crystal, symmetry, functional, result
Y6AlTe2, P-62m, r2SCAN+rVV10, field gradient Vzz (Al) -2.48 ×10²¹ V/m²; field gradient's asymmetry (Al) 0.00; quadrupole coupling size (Al) 8.80 MHz; highest NQR line (Al) 2.64 MHz; field gradient Vzz (Te) -3.08 ×10²¹ V/m²; field gradient's asymmetry (Te) 0.00
La3ZrIn12, P4/mmm, r²SCAN, states at the Fermi level 0.44 per eV per atom
Pt3Se2, R32, r²SCAN, width of hyperbolic range 0.00 eV; mean interband ε2 from 800 to 2500 nm 41
TlFe2Cl6, C2, r2SCAN+U+rVV10, volume 29.7 Å³ per atom